Computed values

## wurtzite gallium nitride, substitutional Zn impurity at the Ga site, lowest-energy structure taken separately for each charge
DD-r2SCAN results
remark: not checked against measurements
lowest principal value of the defect elastic dipole, q = -1, Fermi energy at the valence-band maximum (expansion positive): 1.6 eV
median eigenvalue of Pij for q = -1 and EF = Ev (positive = lattice expansion): 1.6 eV
P1 in the -1 charge state for EF = Ev (elastic dipole principal values ordered P1 ≥ P2 ≥ P3, positive for dilatation of the crystal): 4.4 eV

## diamond cubic silicon in No. 227, substitutional C paired with a monovacancy, lowest-energy structure taken separately for each charge
DFT (r2SCAN) results
lowest principal value of the defect elastic dipole, q = +1, Fermi energy at the valence-band maximum (expansion positive): -21.3 eV
median eigenvalue of Pij for q = +1 and EF = Ev (positive = lattice expansion): -21.3 eV
P1 in the +1 charge state for EF = Ev (elastic dipole principal values ordered P1 ≥ P2 ≥ P3, positive for dilatation of the crystal): -0.6 eV

## zinc-blende GaP in F-43m, N on P's site next to interstitial H, in its lowest form at each charge
DD-r2SCAN results
remark: not checked against measurements
P_min (q = 0), lowest principal value of the elastic dipole tensor Pij (P > 0 for expansion): -8.6 eV
middle principal value of the elastic dipole tensor Pij at q = 0 (positive = expands the crystal): -8.6 eV
highest principal component of the elastic dipole tensor, P_max (charge state 0, positive for expansion of the host): 6.1 eV

## C in Fd-3m, interstitial Cl, in the lowest form on its migration path
DFT (r2SCAN) results
remark: this method missed its lab check
lowest principal value of the defect elastic dipole, q = -1, Fermi energy at the valence-band maximum (expansion positive): 17.6 eV
median eigenvalue of Pij for q = -1 and EF = Ev (positive = lattice expansion): 70.8 eV
P1 in the -1 charge state for EF = Ev (elastic dipole principal values ordered P1 ≥ P2 ≥ P3, positive for dilatation of the crystal): 71.0 eV

## wurtzite aluminum nitride in No. 186, substitutional Zn impurity at the Al site paired with a vacant Al site, in the most stable geometry along its diffusion pathway
DFT (r2SCAN) results
remark: the pair may not be bound; a rival form or path lies close; not checked against measurements
lowest principal value of the defect elastic dipole, q = -4, Fermi energy at the valence-band maximum (expansion positive): -11.7 eV
median eigenvalue of Pij for q = -4 and EF = Ev (positive = lattice expansion): 32.6 eV
P1 in the -4 charge state for EF = Ev (elastic dipole principal values ordered P1 ≥ P2 ≥ P3, positive for dilatation of the crystal): 32.9 eV

## IGZO in No. 10, substitutional N impurity at the O site paired with a vacant Zn site, cation-ordered structure, lowest-energy configuration for each charge state
DFT (r2SCAN) results
remark: the supercell may bias an open shell's anisotropy; not checked against measurements
lowest principal value of the defect elastic dipole, q = -2, Fermi energy at the valence-band maximum (expansion positive): -4.6 eV
median eigenvalue of Pij for q = -2 and EF = Ev (positive = lattice expansion): 3.6 eV
P1 in the -2 charge state for EF = Ev (elastic dipole principal values ordered P1 ≥ P2 ≥ P3, positive for dilatation of the crystal): 5.6 eV

## alpha-quartz silica, substitutional As impurity at the Si site paired with a substitutional F impurity at the O site, lowest-energy structure taken separately for each charge
hybrid DFT (HSE06) results
remark: the pair may not be bound; not checked against measurements
lowest principal value of the defect elastic dipole, q = +2, Fermi energy at the valence-band maximum (expansion positive): -10.3 eV
median eigenvalue of Pij for q = +2 and EF = Ev (positive = lattice expansion): -2.6 eV
P1 in the +2 charge state for EF = Ev (elastic dipole principal values ordered P1 ≥ P2 ≥ P3, positive for dilatation of the crystal): 0.3 eV

## rock-salt magnesium oxide, substitutional N impurity at the O site paired with a vacant Mg site, lowest-energy structure taken separately for each charge
hybrid DFT (HSE06) results
remark: the supercell may bias an open shell's anisotropy; not checked against measurements
lowest principal value of the defect elastic dipole, q = +1, Fermi energy at the valence-band maximum (expansion positive): 3.1 eV
median eigenvalue of Pij for q = +1 and EF = Ev (positive = lattice expansion): 10.0 eV
P1 in the +1 charge state for EF = Ev (elastic dipole principal values ordered P1 ≥ P2 ≥ P3, positive for dilatation of the crystal): 11.6 eV

## diamond-cubic germanium, substitutional Mn, lowest-energy structure taken separately for each charge
DD-r2SCAN results
lowest principal value of the defect elastic dipole, q = -1, Fermi energy at the valence-band maximum (expansion positive): -2.0 eV
median eigenvalue of Pij for q = -1 and EF = Ev (positive = lattice expansion): 4.2 eV
P1 in the -1 charge state for EF = Ev (elastic dipole principal values ordered P1 ≥ P2 ≥ P3, positive for dilatation of the crystal): 4.2 eV

## α-alumina in No. 167, substitutional F impurity at the O site paired with a substitutional Mg impurity at the Al site, lowest-energy structure taken separately for each charge
DFT (r2SCAN) results
remark: not checked against measurements
P_min (q = 0), lowest principal value of the elastic dipole tensor Pij (P > 0 for expansion): 5.5 eV
middle principal value of the elastic dipole tensor Pij at q = 0 (positive = expands the crystal): 7.0 eV
highest principal component of the elastic dipole tensor, P_max (charge state 0, positive for expansion of the host): 10.0 eV

## 4H-SiC in P63mc, interstitial O next to interstitial O, in its lowest form at each charge
hybrid DFT (HSE06) results
remark: not checked against measurements
lowest principal value of the defect elastic dipole, q = -2, Fermi energy at the valence-band maximum (expansion positive): 15.9 eV
median eigenvalue of Pij for q = -2 and EF = Ev (positive = lattice expansion): 17.9 eV
P1 in the -2 charge state for EF = Ev (elastic dipole principal values ordered P1 ≥ P2 ≥ P3, positive for dilatation of the crystal): 41.2 eV

## monoclinic hafnium oxide, vacant O site, lowest-energy structure taken separately for each charge
DD-r2SCAN results
remark: not checked against measurements
P_min (q = 0), lowest principal value of the elastic dipole tensor Pij (P > 0 for expansion): -2.6 eV
middle principal value of the elastic dipole tensor Pij at q = 0 (positive = expands the crystal): -1.5 eV
highest principal component of the elastic dipole tensor, P_max (charge state 0, positive for expansion of the host): -1.0 eV

## wurtzite zinc oxide in No. 186, substitutional Cu impurity at the Zn site paired with a vacant Zn site, lowest-energy structure taken separately for each charge
DD-r2SCAN results
remark: not checked against measurements
lowest principal value of the defect elastic dipole, q = -1, Fermi energy at the valence-band maximum (expansion positive): -1.0 eV
median eigenvalue of Pij for q = -1 and EF = Ev (positive = lattice expansion): -0.6 eV
P1 in the -1 charge state for EF = Ev (elastic dipole principal values ordered P1 ≥ P2 ≥ P3, positive for dilatation of the crystal): 1.0 eV

## bixbyite In2O3 in Ia-3, interstitial F, in its lowest form at each charge
DFT (r2SCAN) results
remark: the supercell may bias an open shell's anisotropy; not checked against measurements
P_min (q = 0), lowest principal value of the elastic dipole tensor Pij (P > 0 for expansion): 4.3 eV
middle principal value of the elastic dipole tensor Pij at q = 0 (positive = expands the crystal): 8.2 eV
highest principal component of the elastic dipole tensor, P_max (charge state 0, positive for expansion of the host): 12.2 eV

## β-gallium oxide, Be interstitial, in the most stable geometry along its diffusion pathway
hybrid DFT (HSE06) results
remark: not checked against measurements
lowest principal value of the defect elastic dipole, q = +2, Fermi energy at the valence-band maximum (expansion positive): -1.6 eV
median eigenvalue of Pij for q = +2 and EF = Ev (positive = lattice expansion): 3.0 eV
P1 in the +2 charge state for EF = Ev (elastic dipole principal values ordered P1 ≥ P2 ≥ P3, positive for dilatation of the crystal): 9.4 eV

## Mo in Im-3m, Al on Mo's site next to a vacancy of Mo, in the lowest form on its migration path
RPBE results
remark: a rival form or path lies close; the same calculation in PBEsol missed its lab check
lowest principal value of the force dipole tensor (positive when it dilates the crystal): -11.2 eV
middle principal value of the elastic dipole tensor Pij (positive = expands the crystal): -9.7 eV
highest principal component of the elastic dipole tensor, P_max (positive for expansion of the host): -9.7 eV

## m-zirconia, substitutional Mg impurity at the Zr site paired with a H interstitial, lowest-energy structure taken separately for each charge
hybrid DFT (HSE06) results
remark: not checked against measurements
lowest principal value of the defect elastic dipole, q = -1, Fermi energy at the valence-band maximum (expansion positive): -2.6 eV
median eigenvalue of Pij for q = -1 and EF = Ev (positive = lattice expansion): -1.9 eV
P1 in the -1 charge state for EF = Ev (elastic dipole principal values ordered P1 ≥ P2 ≥ P3, positive for dilatation of the crystal): 4.6 eV

## rutile SnO2 in P42/mnm, interstitial Mg, in the lowest form on its migration path
hybrid DFT (HSE06) results
remark: not checked against measurements
lowest principal value of the defect elastic dipole, q = +2, Fermi energy at the valence-band maximum (expansion positive): 2.9 eV
median eigenvalue of Pij for q = +2 and EF = Ev (positive = lattice expansion): 8.6 eV
P1 in the +2 charge state for EF = Ev (elastic dipole principal values ordered P1 ≥ P2 ≥ P3, positive for dilatation of the crystal): 16.0 eV

## beta-Si3N4 in P63/m, S on N's site next to a vacancy of N, in the lowest form on its migration path
hybrid DFT (HSE06) results
remark: a rival form or path lies close; not checked against measurements
lowest principal value of the defect elastic dipole, q = +2, Fermi energy at the valence-band maximum (expansion positive): 11.6 eV
median eigenvalue of Pij for q = +2 and EF = Ev (positive = lattice expansion): 12.8 eV
P1 in the +2 charge state for EF = Ev (elastic dipole principal values ordered P1 ≥ P2 ≥ P3, positive for dilatation of the crystal): 22.2 eV

## C54 TiSi2 in Fddd, Ge on Ti's site next to a vacancy of Ti, in the lowest form on its migration path
DFT (r2SCAN) results
remark: a rival form or path lies close; not checked against measurements
lowest principal value of the force dipole tensor (positive when it dilates the crystal): -8.4 eV
middle principal value of the elastic dipole tensor Pij (positive = expands the crystal): 1.4 eV
highest principal component of the elastic dipole tensor, P_max (positive for expansion of the host): 9.5 eV

## zinc-blende indium phosphide in No. 216, substitutional N impurity at the P site paired with a H interstitial, lowest-energy structure taken separately for each charge
DD-r2SCAN results
P_min (q = 0), lowest principal value of the elastic dipole tensor Pij (P > 0 for expansion): -6.5 eV
middle principal value of the elastic dipole tensor Pij at q = 0 (positive = expands the crystal): -6.5 eV
highest principal component of the elastic dipole tensor, P_max (charge state 0, positive for expansion of the host): 4.3 eV

## sinoite (disilicon dinitride oxide), O-on-N antisite defect paired with a vacant N site, lowest-energy structure taken separately for each charge
DD-r2SCAN results
remark: not checked against measurements
lowest principal value of the defect elastic dipole, q = -2, Fermi energy at the valence-band maximum (expansion positive): -12.7 eV
median eigenvalue of Pij for q = -2 and EF = Ev (positive = lattice expansion): 8.2 eV
P1 in the -2 charge state for EF = Ev (elastic dipole principal values ordered P1 ≥ P2 ≥ P3, positive for dilatation of the crystal): 24.5 eV

## C-type yttrium oxide, H interstitial paired with interstitial O, lowest-energy structure taken separately for each charge
DFT (r2SCAN) results
remark: not checked against measurements
lowest principal value of the defect elastic dipole, q = -1, Fermi energy at the valence-band maximum (expansion positive): 4.9 eV
median eigenvalue of Pij for q = -1 and EF = Ev (positive = lattice expansion): 6.9 eV
P1 in the -1 charge state for EF = Ev (elastic dipole principal values ordered P1 ≥ P2 ≥ P3, positive for dilatation of the crystal): 14.4 eV

## gold in No. 225, substitutional Pd paired with a monovacancy, in the most stable geometry along its diffusion pathway
DFT (r2SCAN) results
remark: a rival form or path lies close; the same calculation in PBEsol missed its lab check
lowest principal value of the force dipole tensor (positive when it dilates the crystal): -10.8 eV
middle principal value of the elastic dipole tensor Pij (positive = expands the crystal): -10.6 eV
highest principal component of the elastic dipole tensor, P_max (positive for expansion of the host): -10.6 eV